Computed values

bare anatase TiO2(101), O atom (bonded to C, and to Ti of the surface; one of 2 alike) of intact adsorbed W(CO)6, coverage 0.86 per nm² / r2SCAN ΔSCF on r2SCAN+rVV10 geometries (remark: its lab check passed, but had no case like this) / O 1s binding energy (referenced to the vacuum level of the adsorbate-free surface, calibrated to one measured line) 539.42 eV / O 1s binding energy shift relative to the substrate peak 3.84 eV / O 1s initial-state shift vs. the substrate line 2.71 eV / O 1s core-level shift from the substrate line (final-state part only) 1.13 eV
reaction Cu(P(CH3)3)(Cp)* → Cu(P(CH3)3)* + (Cp)* on Al-terminated θ-CuAl2(001) precovered with 3.3 (Cp) per nm², 1.83 nm² cell / harmonic transition-state theory on RPBE//rev-vdW-DF2 (remark: the barrier may be far too high, as the path may not begin at the reactant's lowest pose; the surface itself rearranges; the layer rearranges into a higher form than its reference, and a lower one may exist; the search may have missed a lower arrangement of the layer; may be too fast, as any rise to the separated fragments isn't counted; the reactant is unbound in this method, so this means little) / log10 of the forward rate coefficient in s⁻¹ at 200 °C -8.9 / log10 of the forward rate coefficient in s⁻¹ at 300 °C -5.4 / log10 of the forward rate coefficient in s⁻¹ at 400 °C -3.0
Mo (Im-3m), cleavage through a sheet of Mg on Mo sites in the (100) plane, 2.52 Mg per nm² or 1 per 4 primitive cells of the plane, neutral cell, cut between atomic planes 1.58 Å apart / r²SCAN (remark: not checked against measurements; r2SCAN probably overstates the clean faces' magnetism) / change in unrelaxed cleavage energy per Mg atom with respect to the pristine crystal -2.39 eV / theoretical cohesive strength for rigid-block separation 38.2 GPa / relative change in cohesive strength (peak traction) vs. the pure crystal -10.8 %
C-type Y2O3, fluorine-silicon pair (F_O–Si_Y), charge -2, C1 symmetry, local vibrational mode: the 2nd highest of 2 found about its light atoms, mainly a stretch of O-Si / r²SCAN (remark: its lab check passed, but had no case like this; the structure may be metastable in r2SCAN; may lie within the host's longitudinal optical band) / Δω_harm (²⁸Si→³⁰Si at defect Si) -2.8 cm-1